Simulation summary

compound; space group; system; method; remark; result
tin germanide (Sn5Ge7); Cm, No. 8; thallium replacing tin (Tl_{Sn}) (site 2 of 5), 1 of 10 replaced; PBEsol+D3; -; density of states N(E) averaged over approximately EF ± 0.4 eV 0.161 states/eV per atom
Ca-Mg-Au-In compound CaMgAuIn; Cmc2_1, No. 36; -; DFT (PBEsol); -; average volume per atom 22.9 Å^3/atom
tantalum niobium carbide (TaNbC); P3m1, No. 156; (11-20) surface plane, thickness t = 7.8 Å; DFT-LDA; -; work function φ 3.83 eV
ZrTeS4; -; niobium replacing tellurium (Nb_{Te}) in a sheet, 1 of 6 replaced; HLE16; -; ionization potential 7.08 eV
Ir-Cu-In compound IrCu2In3; C2/m, No. 12; -; DFT (PBEsol); -; density of states N(E) averaged over approximately EF ± 0.4 eV 0.327 states/eV per atom
cerium nickel antimonide (CeNiSb2); P4/nmm, No. 129; (100) surface plane, thickness t = 13.0 Å; mTASK; -; work function φ 3.50 eV
platinum indium germanide (Pt5InGe); P4/mmm, No. 123; -; SOGGA; -; density of states N(E) averaged over approximately EF ± 0.4 eV 0.482 states/eV per atom
strontium copper sulfide (Sr2CuS3); Immm, No. 71; -; DFT (PBEsol); -; average volume per atom 22.8 Å^3/atom
GaBP2; P3m1, No. 156; (11-20) surface plane, thickness t = 8.7 Å; DFT (r2SCAN); -; electron affinity (EA) 4.29 eV
A15 AlMo3; Pm-3n, No. 223; indium replacing aluminum (In_{Al}), 1 of 8 replaced; DFT-LDA; doubtful: it includes the strain energy of another functional's geometry; energy of substitution 1.59 eV
NpAsTe; P4/nmm, No. 129; (100) surface plane, thickness t = 8.1 Å; DFT (PBEsol); -; calculated energy gap 0.00 eV
zirconium silver sulfide (Zr2AgS4); I4_1/amd, No. 141; tantalum replacing zirconium (Ta_{Zr}), 1 of 8 replaced; hybrid DFT (HSE06); -; energy of substitution 1.97 eV
Ba7PbSi4O16; Pm; -; MACE-MPA-0 (machine-learned potential); -; "maximum zone-centre vibrational frequency of the computational cell 894.8 cm-1; ΔE_mix vs. Pnma Ba2SiO4 and Pnma Pb2SiO4 2.732 meV atom⁻¹"
Na3BrI2; Immm, No. 71; neutral iodine on the bromine site (I_{Br}), 30-atom host supercell, chemical potentials taken from the elemental phases; DFT (r2SCAN); -; E_form 0.56 eV
Ti-V-Co compound TiV2Co9; P4/mmm, No. 123; niobium replacing vanadium (Nb_{V}), 1 of 8 replaced; DFT (r2SCAN); -; "lattice parameter a 3.508 Å; c 10.53 Å; average distance from the dopant site to its 12 nearest neighbors 2.518 Å; relative variation of the volume per atom 0.953 %"
Sc3GaO; P63/mmc; -; DFT (r2SCAN); -; ΔHf -1.61 eV atom⁻¹
Ru4YAs6P6; R-3, No. 148; -; DFT (r2SCAN); -; average volume per atom 16.7 Å^3/atom
lanthanum gold zinc silicide (La2AuZnSi2); P-6m2, No. 187; (11-20) surface plane, thickness t = 4.3 Å; DFT (r2SCAN); -; work function φ 3.36 eV
Sc5SiS4; I4/m; (110) surface, 11.6 Å film; DFT-LDA; doubtful: it includes the strain energy of another functional's geometry; E_surf 1.13 J/m2
KRuO3; P21/c; -; hybrid DFT (HSE06); -; net magnetic moment μ 0.20 μB/atom
Ga2Al4As3Sb3; Pm; neutral Al-on-As antisite (site 1 of 3), 24-atom cell, from the pure elements; DFT (r2SCAN); doubtful; E_form 2.45 eV
cobalt dioxide (CoO2); -; nanosheet; DFT (r2SCAN); -; "density of states N(E) averaged over approximately EF ± 0.4 eV 0.618 states/eV per atom; spin polarisation in the vicinity of the Fermi level -93.13 %; largest local magnetic moment (spin contribution) 0.712 μB"
tantalum molybdenum nitride (TaMoN); Cm, No. 8; (010) surface plane, thickness t = 4.4 Å; hybrid DFT (HSE06); -; work function φ 3.65 eV
Ti3Ru2Pt; P4/mmm; (110) surface, 8.8 Å film; r²SCAN+SOC; doubtful: it includes the strain energy of another functional's geometry; E_surf 2.02 J/m2